First-principles data

- Y2GaSe [#166]: r²SCAN mean Bader basin volume (Y) 16.8 Å³, mean Bader basin volume (Ga) 34.3 Å³, mean Bader basin volume (Se) 31.4 Å³
- Au2Zn [#194]: r²SCAN mean Bader basin volume (Au) 19.0 Å³, mean Bader basin volume (Zn) 11.2 Å³
- Sr4CdZn [#123]: r²SCAN mean Bader basin volume (Sr) 31.0 Å³, mean Bader basin volume (Cd) 57.0 Å³, mean Bader basin volume (Zn) 52.8 Å³
- Mn2CoSb [Imm2]: r²SCAN mean Bader basin volume (Mn) 12.5 Å³, mean Bader basin volume (Co) 13.9 Å³, mean Bader basin volume (Sb) 21.7 Å³
- Mg2Ag5In2 [#38]: r²SCAN mean Bader basin volume (Mg) 6.7 Å³, mean Bader basin volume (Ag) 22.1 Å³, mean Bader basin volume (In) 22.5 Å³
- AuSb2As2 [#12]: r2SCAN+rVV10 mean Bader basin volume (Au) 22.7 Å³, mean Bader basin volume (Sb) 25.5 Å³, mean Bader basin volume (As) 22.1 Å³
- Rb2LiRhH6 [#164]: r²SCAN mean Bader basin volume (Rb) 29.7 Å³, mean Bader basin volume (Li) 3.5 Å³, mean Bader basin volume (Rh) 18.0 Å³, mean Bader basin volume (H) 11.7 Å³
- CeHg2In3Cl6 [#12]: r2SCAN+U mean Bader basin volume (Ce) 20.3 Å³, mean Bader basin volume (Hg) 37.5 Å³, mean Bader basin volume (In) 25.8 Å³, mean Bader basin volume (Cl) 34.6 Å³
- Ir3Ge7 [#229]: r²SCAN mean Bader basin volume (Ir) 19.5 Å³, mean Bader basin volume (Ge) 15.2 Å³
- LaNi2Sn [Pmma]: r²SCAN mean Bader basin volume (La) 22.6 Å³, mean Bader basin volume (Ni) 14.2 Å³, mean Bader basin volume (Sn) 28.2 Å³
- PdAg12Au3 [#123]: r²SCAN mean Bader basin volume (Pd) 17.4 Å³, mean Bader basin volume (Ag) 16.4 Å³, mean Bader basin volume (Au) 19.8 Å³
- SrPd4Ga6 [#187]: r²SCAN mean Bader basin volume (Sr) 18.2 Å³, mean Bader basin volume (Pd) 20.0 Å³, mean Bader basin volume (Ga) 15.5 Å³
- Ni2PdPtTe6 [R3]: r²SCAN mean Bader basin volume (Ni) 13.0 Å³, mean Bader basin volume (Pd) 18.7 Å³, mean Bader basin volume (Pt) 21.2 Å³, mean Bader basin volume (Te) 27.9 Å³
- Ca2Ir2Pt [Immm]: r²SCAN mean Bader basin volume (Ca) 13.4 Å³, mean Bader basin volume (Ir) 25.2 Å³, mean Bader basin volume (Pt) 26.3 Å³
- Sc2RhAl3 [#166]: r²SCAN mean Bader basin volume (Sc) 12.0 Å³, mean Bader basin volume (Rh) 30.7 Å³, mean Bader basin volume (Al) 16.0 Å³
- MnPd5In2 [Fmmm]: r²SCAN mean Bader basin volume (Mn) 11.9 Å³, mean Bader basin volume (Pd) 17.3 Å³, mean Bader basin volume (In) 15.4 Å³